DFT results

A free-standing 2D crystal of Bi2FeSe4 (strained +6% along both in-plane axes) was studied in LDA, where its mean nearest-neighbour (NN) spacing equals 2.766 angstrom, its thickness between the outermost atoms equals 9.230 angstrom, its shortest Fe–neighbor distance in the first coordination shell equals 2.679 angstrom and its largest Fe–ligand distance in the first coordination shell equals 2.679 angstrom.

NiCo4Y in P-6m2, #187 (under +6.75% shear between [11-20] and [0001]) was studied in PBE, where its mean nearest-neighbour (NN) spacing equals 2.447 angstrom, its shortest Y–neighbor distance in the first coordination shell equals 2.821 angstrom and its largest Y–ligand distance in the first coordination shell equals 3.253 angstrom.

BiHgCaF in P4/nmm, #129 (cell parameters taken from CaCdBiF) was studied in r2SCAN, where its mean nearest-neighbour (NN) spacing equals 2.722 angstrom and its average distance from the Hg site to its 8 nearest neighbors equals 3.048 angstrom.

BiMoF in P-6m2, #187 (cell parameters taken from MoSbF) was studied in rev-vdW-DF2, where its mean nearest-neighbour (NN) spacing equals 2.586 angstrom and its average distance from the Bi site to its 12 nearest neighbors equals 3.151 angstrom.

Co5Pd in Amm2 (+3% biaxial strain in the (001) plane, other dimensions held) was studied in PBEsol, where its mean nearest-neighbour (NN) spacing equals 2.477 angstrom, its shortest Co–neighbor distance in the first coordination shell equals 2.412 angstrom and its largest Co–ligand distance in the first coordination shell equals 2.676 angstrom.

Within PBEsol, PbZrBa2O6 in P4/mmm, #123 (uniaxially strained by +2% along [001], zero transverse strain) is found to have a mean nearest-neighbour (NN) spacing of 2.283 angstrom, a shortest Zr–neighbor distance in the first coordination shell of 2.090 angstrom and a largest Zr–ligand distance in the first coordination shell of 2.116 angstrom.

PdCs2F6 in Fm-3m, #225 (uniaxially strained by +2% along [111], zero transverse strain) was studied in r2SCAN, where its mean nearest-neighbour (NN) spacing equals 2.208 angstrom, its shortest Pd–neighbor distance in the first coordination shell equals 1.925 angstrom and its largest Pd–ligand distance in the first coordination shell equals 1.925 angstrom.

Within PBE+D3(BJ), TaMoS4 in P-6m2 (+3% biaxial strain in the (0001) plane, other dimensions held) is found to have a mean nearest-neighbour (NN) spacing of 2.457 angstrom, a shortest Mo–neighbor distance in the first coordination shell of 2.441 angstrom and a largest Mo–ligand distance in the first coordination shell of 2.441 angstrom.

SnZrPb2O6 in Pmm2, #25 (under biaxial strain of +3.6% in the (010) plane, other dimensions fixed) was studied in PBEsol, where its mean nearest-neighbour (NN) spacing equals 2.141 angstrom, its shortest Zr–neighbor distance in the first coordination shell equals 1.968 angstrom and its largest Zr–ligand distance in the first coordination shell equals 2.376 angstrom.

GeSi11 in P3m1 (on the lattice of PbSi11) was studied in PBEsol, where its mean nearest-neighbour (NN) spacing equals 2.395 angstrom and its average distance from the Ge site to its 4 nearest neighbors equals 2.422 angstrom.

V2La2O9 in C2/m, #12 (cell parameters taken from La2Ta2O9) was studied in PBEsol, where its mean nearest-neighbour (NN) spacing equals 1.931 angstrom and its average distance from the V site to its 6 nearest neighbors equals 1.969 angstrom.

Zn2SSe in Cm, #8 (under +1.8% shear between [001] and [010]) was studied in PBEsol, where its mean nearest-neighbour (NN) spacing equals 2.353 angstrom, its shortest Zn–neighbor distance in the first coordination shell equals 2.319 angstrom and its largest Zn–ligand distance in the first coordination shell equals 2.441 angstrom.

Within PBEsol, BiSb in P2/m, #10 (under +4.5% shear between [001] and [010]) is found to have a mean nearest-neighbour (NN) spacing of 2.965 angstrom, a shortest Sb–neighbor distance in the first coordination shell of 2.906 angstrom and a largest Sb–ligand distance in the first coordination shell of 3.508 angstrom.

Sn8CuAu in C222, #21 (uniaxially strained by +1.6% along [010], zero transverse strain) was studied in PBE, where its mean nearest-neighbour (NN) spacing equals 2.834 angstrom, its shortest Sn–neighbor distance in the first coordination shell equals 2.822 angstrom and its largest Sn–ligand distance in the first coordination shell equals 3.166 angstrom.

AuLi2P in P6_3/mmc, #194 (under biaxial strain of +2.4% in the (0001) plane, other dimensions fixed) was studied in PBEsol, where its mean nearest-neighbour (NN) spacing equals 2.530 angstrom, its shortest Au–neighbor distance in the first coordination shell equals 2.502 angstrom and its largest Au–ligand distance in the first coordination shell equals 2.502 angstrom.

Within PBE, B2 RuTi in Pm-3m, #221 (under biaxial strain of -2.4% in the (001) plane, other dimensions fixed) is found to have a mean nearest-neighbour (NN) spacing of 2.625 angstrom, a shortest Ti–neighbor distance in the first coordination shell of 2.625 angstrom and a largest Ti–ligand distance in the first coordination shell of 2.625 angstrom.

SnPbPt10Si2 in Pmmm, #47 (under +5.4% shear between [100] and [010]) was studied in PBEsol, where its mean nearest-neighbour (NN) spacing equals 2.518 angstrom, its shortest Pb–neighbor distance in the first coordination shell equals 2.821 angstrom and its largest Pb–ligand distance in the first coordination shell equals 2.977 angstrom.

Within PBEsol, Ni4CdZnO8 in F-43m, #216 (cell parameters taken from ZnCdRh4O8) is found to have a mean nearest-neighbour (NN) spacing of 2.024 angstrom and an average distance from the Ni site to its 6 nearest neighbors of 2.009 angstrom.

Within PBEsol, BiGa3Hg3Li in P4mm, #99 (cell parameters taken from LiTl3Ga3Bi) is found to have a mean nearest-neighbour (NN) spacing of 2.952 angstrom and an average distance from the Hg site to its 13 nearest neighbors of 3.347 angstrom.

Within PBE+D3(BJ), ReMo2WS8 in P3m1, #156 (under +4.5% shear between [1-100] and [11-20]) is found to have a mean nearest-neighbour (NN) spacing of 2.385 angstrom, a shortest S–neighbor distance in the first coordination shell of 2.380 angstrom and a largest S–ligand distance in the first coordination shell of 2.424 angstrom.

Al6As5Sb in P1, #1 (cell parameters taken from Ga6As5Sb) was studied in PBEsol, where its mean nearest-neighbour (NN) spacing equals 2.463 angstrom and its average distance from the Al site to its 4 nearest neighbors equals 2.486 angstrom.

Within PBE, PbTiO2Se in P4/mmm (on the lattice of PbTiO2S) is found to have a mean nearest-neighbour (NN) spacing of 2.250 angstrom and an average distance from the Se site to its 6 nearest neighbors of 2.702 angstrom.

Within PBE+D3(BJ), SnTiSe4 in P2/m, #10 (cell parameters taken from ZrSnSe4) is found to have a mean nearest-neighbour (NN) spacing of 2.619 angstrom and an average distance from the Ti site to its 6 nearest neighbors of 2.598 angstrom.

LaHf2TaO8 in I-4 (on the lattice of LuHf2TaO8) was studied in r2SCAN, where its mean nearest-neighbour (NN) spacing equals 1.989 angstrom and its average distance from the La site to its 8 nearest neighbors equals 2.367 angstrom.